1. V2ZrS5Te (space group P3m1, trigonal): PBEsol+DMFT theoretical band gap 0.00 eV
2. MgTlAs (space group P4/nmm, tetragonal): PET-OMAD-S (machine-learned potential) volume 24.7 Å³/atom
3. scheelite-type calcium molybdate, +1% biaxial strain in the (110) plane: vdW-DF-C09 energy difference ΔE with respect to the unstrained lattice 1.118 meV atom⁻¹, ⟨σ_∥⟩ (tension positive) 1.408 GPa
4. TiVZn4 (space group P4/mmm, tetragonal): hybrid DFT (HSE06) (remark: without LO-TO splitting) highest optical phonon frequency at Γ 265 cm-1
5. Nb2Cu3Ag (space group P-6m2): rSCAN (remark: doubtful: it includes the strain energy of another functional's geometry) mixing energy relative to NbCu2 and NbAg2 in the P6/mmm structure 39.37 meV atom⁻¹
6. Zr3Ti6CN2 (space group C2/m, monoclinic), +2.4% biaxial strain in the (001) plane, other dimensions held: PET-MAD-S 1.6 (machine-learned potential) lowest zone-center optical phonon frequency (negative if imaginary) 124.5 cm-1
7. CaMg2Bi2 (space group P-3m1, trigonal): hybrid DFT (HSE06) theoretical band gap 1.08 eV
8. α-Zn2V2O7 (space group C2/c), +3% biaxial strain in the (001) plane, other dimensions held: DFT (PBEsol) theoretical E_g (direct) 2.654 eV
9. NiAs-type barium monoxide (space group P6_3/mmc, hexagonal), -3% biaxial strain in the (11-20) plane, other dimensions held: sX-LDA theoretical E_g (direct) 3.473 eV, energy difference ΔE with respect to the unstrained lattice 26.45 meV atom⁻¹, ⟨σ_∥⟩ (tension positive) -7.248 GPa [measured: unstrained BaO (NaCl type, Fm-3m): smallest direct gap = 3.98 eV (single crystal, 2 K, direct gap at X point)]
10. Nb4Ni (space group Fmmm, orthorhombic): DFT (LDA) density of states within about 0.2 eV of the Fermi energy 1.013 states/eV per atom
11. CdSiN2 (space group I-42d, tetragonal), at 2 GPa: DFT (PBEsol) (remark: without LO-TO splitting) highest optical phonon frequency at Γ 907 cm-1
12. ordered Cs0.5Rb0.5H2N (space group Pm, monoclinic), -3% biaxial strain in the (001) plane: hybrid DFT (HSE06) theoretical band gap 3.33 eV
13. CuAlI4 (space group I-4, tetragonal): DFT (PBEsol) average electron effective mass 0.35 m₀
14. NaAu2PSe4 (space group I222), at 1.5 GPa: DFT (r2SCAN) (remark: without LO-TO splitting) highest optical phonon frequency at Γ 426 cm-1
15. SnHg4Se2Te3 (space group R3m, rhombohedral): PET-OMAD-S (machine-learned potential) heat of formation -0.13 eV/atom
16. Ca3Sc4O9 (space group R3): MACE-MPA-0 (machine-learned potential) bulk modulus B 126 GPa
17. BaPd2Sn (space group R-3m, rhombohedral): AM05 Debye temperature from elastic wave velocities 203.1 K
18. dititanium nitride (space group P-3m1, trigonal), +2.4% shear strain between [11-20] and [1-100]: MACE-MPA-0 (machine-learned potential) (remark: without LO-TO splitting) highest optical phonon frequency at Γ 504 cm-1
19. ordered CaS0.5Se0.5 (space group P4/mmm, tetragonal), +1.5% biaxial strain in the (001) plane: DFT (r2SCAN) energy difference ΔE with respect to the unstrained lattice 4.353 meV atom⁻¹, ⟨σ_∥⟩ (tension positive) 1.905 GPa
20. In3BP4 (space group P-4m2, tetragonal): PET-OMAD-S (machine-learned potential) volume 21.3 Å³/atom
21. ZrCo3B (space group Pm-3m): GAM Poisson's ratio ν_H in the Hill approximation 0.254, aggregate compressional wave velocity V_P 6.895 km s⁻¹, aggregate shear-wave velocity V_S 3.960 km s⁻¹, Debye temperature from elastic wave velocities 581.6 K
22. CsVTeSe2 (space group P-1): DFT (PBEsol) arithmetic mean of the Voigt and Reuss shear moduli 6.48 GPa, VRH-averaged elastic modulus E 16.54 GPa, maximum phonon frequency at Γ (simulation cell) 359.5 cm-1, Poisson's ratio ν_H in the Hill approximation 0.275, aggregate compressional wave velocity V_P 2.053 km s⁻¹, aggregate shear-wave velocity V_S 1.143 km s⁻¹
23. MnSn4 (space group Fmmm, orthorhombic): HSE12s density of states within about 0.4 eV of the Fermi energy 0.435 states/eV per atom, largest local spin magnetic moment μ_spin 4.505 Bohr magnetons
24. CrCu2Pd (space group P4/mmm, tetragonal), on the lattice of CrPt2Pd: r2SCAN+rVV10 magnetic moment per atom 1.07 Bohr magnetons per atom